r2SCAN+rVV10 predicts that TiBr₄ adsorbed on Ru(0001)-(2×2)-O with 0.25 ML O in hcp hollows (coverage 0.99 per nm², reacted: split into TiBr3 (on O and Ru) and Br (on Ru), 1 Br-Ti bond opened) (remark: not checked against measurements; other products may be lower) has a reactive adsorption energy from the gas (negative if exothermic) of -3.64 eV.
r2SCAN molecular dynamics gives one impact of a neutral 25 eV Ar atom on pristine W(110) (incident along the normal, on a line that passes 1.57 Å from W at the top and 1.69 Å from W at the top, slab at 0 K, at the moment of the greatest force on the projectile) (remark: one trajectory, not a mean) a force F exerted on the projectile of 25.7 eV/Å, a projectile distance to the closest tungsten atom of 1.80 angstrom, a projectile depth below the topmost host atom (negative if above) of -0.75 angstrom and a kinetic energy of the projectile of 8.43 eV.
rev-vdW-DF2 predicts that CH₂CNH* dissociation to CH₂CN* + H* at the (111) surface of copper (remark: this method missed its lab check) has an activation energy from the adsorbed reactant of 0.80 eV and a transition-state energy referenced to the vapour-phase reactant of 0.02 eV.
harmonic transition-state theory on RPBE//rev-vdW-DF2 gives AlCl₃* dissociation to AlCl₂* + Cl* at the (111) surface of iridium a log10 of the rate constant of the forward reaction in s⁻¹ at 200 °C of 8.8, a log10 of the rate constant of the forward reaction in s⁻¹ at 300 °C of 9.5, a log10 of the rate constant of the forward reaction in s⁻¹ at 400 °C of 10.0, a log10(k_rev/s⁻¹) at 300 °C, per site at unit coverages of 9.8 and a log10 of the reaction probability per gas-surface collision at 300 °C of -0.6.
optB88-vdW//rev-vdW-DF2 gives the reaction Al(EtCp)Cl* → AlCl* + (EtCp)* on Al/Ni-terminated NiAl(110) (remark: the same calculation in rev-vdW-DF2 missed its lab check; the saddle has no imaginary mode on a rigid slab) an activation energy from the adsorbed reactant of 0.55 eV.
HSE06 ΔSCF gives a C atom (bonded to 1 H at 1.10 Å and 3 Si at 1.92 to 1.96 Å; bonded to the added H; 3.9 Å into the 4H-SiC from the interface at the Si face (0001) of 4H-SiC) at interstitial H (charge +1; 4.5 Å into the 4H-SiC from the interface at the Si face (0001) of 4H-SiC) in a stack of nitrided SiO2 on the polar faces of 4H-SiC (remark: atoms' shifts narrowly missed their lab check; one small model of the interface) a C 1s core-level shift (CLS) referenced to the same atom in the defect-free cell of 1.78 eV.
r2SCAN-D4//ωB97X-D3(BJ) gives the gas-phase ion-pair formation e⁻ + CH2=CMeCOOMe → CH3C(CH2)C(O)OCH2⁺ + H⁻ + e⁻ (parent molecule: methyl methacrylate) (remark: not checked against measurements) a thermodynamic threshold (T = 0 K) of 10.45 eV.
transition-state theory on optB88-vdW//r2SCAN+rVV10 gives H2 adsorbed on amorphous WO3 with 4.1 OH per nm² (a model of tungsten's native oxide), carrying the product of O-H* + MoO2Cl2 → O-MoO2Cl* + HCl (1.46 nm² cell, gas at 10 Pa) (remark: not checked against measurements; one patch of a glass that a learned potential made; the precursor's own reaction is doubtful) a log10(equilibrium coverage) of the molecularly adsorbed species at 250 °C, as a fraction of sites and with reactions neglected of -7.0.
scalar-relativistic MP2 gives an isolated neutral Fe–I atom pair (lowest electronic state found, relative to the separated-atom limit) (remark: not checked against measurements) an interatomic potential at 1.1 Å of 104.5 eV, an interatomic potential at 1.3 Å of 44.96 eV, an interatomic potential at 1.4 Å of 28.60 eV, an interatomic potential at 1.5 Å of 17.86 eV, an interatomic potential at 1.6 Å of 10.71 eV and an interatomic potential at 1.8 Å of 2.695 eV.
DD-r2SCAN predicts that an interstitial Mn atom in zinc blende Si₀.₅Ge₀.₅ (ordered-alloy cell, N↑ − N↓ equivalent to 5 μB with defect charge +2 and 4 μB with defect charge +1) has a configuration-coordinate difference ΔQ between the q = +2 and q = +1 equilibrium geometries of 1.33 amu^½ Å and a ΔR_max between charge states +2 and +1 of 0.09 angstrom.
transition-state theory on r2SCAN+rVV10 gives the reaction O-H* + SiH3(NSi2H6) → O-SiH2(NSi2H6)* + H2 (first ligand exchange) on α-cristobalite SiO₂(101) at a hydroxyl coverage of 4.9 nm⁻² (one OH per silanol Si) (simulation cell of area 1.63 nm²) (remark: this method missed its lab check on barriers) a log10 of the reaction rate per free site (s⁻¹) from the gas phase at 1 Torr and 100 °C of -12.9, a log10 of the reaction rate per free site (s⁻¹) from the gas phase at 1 Torr and 200 °C of -10.3, a log10 of the reaction rate per free site (s⁻¹) from the gas phase at 1 Torr and 300 °C of -8.5, a log10 of the reaction rate per free site (s⁻¹) from the gas phase at 1 Torr and 400 °C of -7.3, a log10 of the first-order rate constant in s⁻¹ for barrier crossing from the adsorbed state at 100 °C of -7.4 and a log10 of the first-order rate constant in s⁻¹ for barrier crossing from the adsorbed state at 200 °C of -3.5.
LAK on r2SCAN geometries gives β-Ga₂O₃ (C2/m) containing Cl_O defects at 9.5×10²⁰ cm⁻³ (1.67% of all O sites) (periodic array of neutral dopants, site beside 3 Ga (1 of them tetrahedral), at the undoped r2SCAN lattice, no spin-orbit coupling) (remark: the same calculation in HSE06 missed its lab check) a Fermi level position with respect to the valence band edge (E_F − E_v) of 4.272 eV, an increase in the optical gap ΔE_g,opt of 1.030 eV, an optical effective mass of the conduction electrons of 0.431 m_0 and an intraband plasma frequency of 1.74 eV.
B2GP-PLYP-D3(BJ)//ωB97X-D3(BJ) gives the gas-phase dissociative electron attachment e⁻ + NEtMe2 → (CH3)2NCHCH3⁻ + H (parent molecule: ethyldimethylamine) (remark: not checked against measurements) a thermodynamic threshold (T = 0 K) of 4.16 eV.
scalar-relativistic Hartree-Fock predicts that an isolated neutral V–Cu atom pair (lowest electronic state found, relative to the separated-atom limit) (remark: not checked against measurements) has an interatomic potential at 1.8 Å of 3.675 eV and an interatomic potential at 2 Å of 1.704 eV.
binary-encounter-Bethe (BEB) theory on Hartree-Fock orbitals with an ωB97M-V threshold gives gaseous YI2(OH) (name: hydroxodiiodoyttrium) (remark: not checked against measurements; Hartree-Fock's electronic state may differ from DFT's) a σ_ion (total, electron impact, 70 eV) of 16.1 Å², a σ_ion (total, electron impact, 100 eV) of 15.0 Å², a σ_ion (total, electron impact, 200 eV) of 11.2 Å², a σ_ion (total, electron impact, 500 eV) of 6.33 Å² and a σ_ion (total, electron impact, 1000 eV) of 3.78 Å².
r2SCAN+rVV10//rev-vdW-DF2 gives SiH adsorbed on Rh(111) precovered with 7.9 CO per nm² (1.01 nm² cell) (remark: the same calculation in rev-vdW-DF2 missed its lab check on clean surfaces; the slab's lower magnetic state isn't used) a formation energy w.r.t. SiH₄(g) + H₂(g) of -1.60 eV and a ΔE_ads relative to the clean surface (positive = weaker adsorption) of 0.41 eV.
r2SCAN ΔSCF gives C substituting for O in bixbyite In₂O₃ [Ia3̄, no. 206] (charge +2, atom: O with 1 C at 1.28 Å and 2 In at 2.34 to 2.39 Å, 1.3 Å from the defect) (remark: such values missed their lab check) an O 1s core-level shift relative to the perfect crystal of 3.44 eV, an O 1s initial-state CLS vs. defect-free bulk of 2.99 eV and a screening contribution to the O 1s binding-energy shift with respect to the pristine crystal of 0.45 eV.
r2SCAN+rVV10 on r2SCAN geometries predicts that cleavage along the (110) plane of TiN [Fm3̄m, no. 225] (stepped fracture surface, lateral cell size 4.23 Å by 5.98 Å) (remark: not checked against measurements; r2SCAN probably overstates the clean faces' magnetism) has a work of cleavage into two relaxed surfaces with the energetically most favourable structure found at the r2SCAN level of 5.20 J m⁻².
rev-vdW-DF2 gives loss of one H atom from adsorbed C₂H₅ to the surface, forming C₂H₄* and H*, on Al-terminated CuAl₂(001) (θ phase) a C-H bond length in the transition state (breaking bond) of 1.98 angstrom, an imaginary frequency of the transition state (magnitude, rigid slab) of 230 cm^-1, a net charge on the adsorbate at the saddle point (Bader partitioning) of -0.84 e and an E_ZPE(TS) − E_ZPE(IS) of -0.16 eV.
RPBE on r2SCAN+rVV10 geometries predicts that single Nb atom on suspended single-layer 1H-MoS₂ with one V_S in the top face (remark: not checked against measurements; from below, a trap on the path costs more to leave) has an E_b(top→bottom) through the sheet, referenced to the landing site of 4.22 eV and an E_a for penetration of the sheet from below, from the landing site of 1.76 eV.
B3LYP-D4/C-PCM with 12 explicit outer waters gives [Cr(NH₃)(OH)(H₂O)₄]2+ in water (octahedral structure, 2S + 1 = 4) an average Cr–N(NH₃) bond distance of 2.071 angstrom, a d_avg(Cr–OH) of 1.924 angstrom, an average Cr–O_w bond distance of 2.022 angstrom, a H-bond count with outer waters (solute as donor) of 9 and a total number of HBs accepted from the outer solvating waters of 3.
ωB97M-V//ωB97X-D3(BJ) gives the dissociation of gaseous POBr₂⁺ into POBr and Br⁺ (remark: not checked against measurements) a dissociation energy at 0 K of 4.04 eV.
HSE06 on r2SCAN geometries predicts that an O atom (bonded to 4 Zn; 3.14 Å from the defect) at interstitial H (charge +1; as a hydroxyl; nearest metals Ga at 2.4 Å, Zn at 2.5 Å, Zn at 2.5 Å, Zn at 2.6 Å and Zn at 2.8 Å) in amorphous Ga-Zn mixed oxide with a molar Ga-to-Zn ratio of 1:2 (remark: such values missed their lab check; a learned potential made the glass; includes a lasting rearrangement of the glass) has a nuclear quadrupole coupling constant C_Q of ¹⁷O of -1.88 MHz.
B2GP-PLYP-D3(BJ)//ωB97X-D3(BJ) predicts that the gas-phase dissociative electron attachment e⁻ + Co(allyl)(CO)3 → Co(CO)3 + allyl⁻ (remark: not checked against measurements; the double hybrid and the other functionals disagree; spin-contaminated) has a thermodynamic threshold (T = 0 K) of 3.73 eV.